DFT results

tetragonal NaLaSn2O6 (I-42m)
functional: HSE06@PBE
calculated band gap: 3.3 eV

GeBi2Te4, sheet
functional: PBE
mean distance to the nearest neighbour: 3.053 Å
height between the outermost atoms: 11.07 Å
lattice constant a: 4.374 Å
mean distance from the Ge site to its 6 nearest neighbours: 3.029 Å

monoclinic Ti3SiO8 (C2/m)
functional: PBE
density: 4.151 g/cm³
mean distance to the nearest neighbour: 1.866 Å
lattice constant a: 9.038 Å
lattice constant b: 5.826 Å
lattice constant c: 4.553 Å
β of the conventional cell: 90.15 °

B2 ZrNi
functional: PBEsol
calculated band gap: 0.0 eV
observed: ZrNi (CrB type, Cmcm): band gap 0 eV (a metal, no gap)

trigonal HfMo5CN5 (P3m1), -0.75% biaxial strain in the (0001) plane
functional: PBE
volume: 10 Å³/atom

Na6CSe (P-6m2)
functional: LDA
density of states within about 0.2 eV of the Fermi level: 0.218 states/eV per atom

monoclinic Sc2CoGe2 (C2/m)
functional: PBE
largest spin moment on one atom: 0.000 μB

ScLuO3 (P3m1)
functional: B3LYP
calculated band gap: 5.6 eV